Calculated properties

rev-vdW-DF2 predicts that the reaction RuCp2* → Ru(cyclo[CCHCHCHCH])(Cp)* + H* on Ru(0001) precovered with 1.3 (Cp) per nm² (1.59 nm² cell) has a C-H distance in the transition state (breaking bond) of 1.47 Å, a magnitude of the transition state's imaginary frequency (rigid slab) of 731 cm-1, a net Bader charge on the adsorbate in the transition state of -0.20 e and a zero-point correction to the forward barrier of -0.20 eV.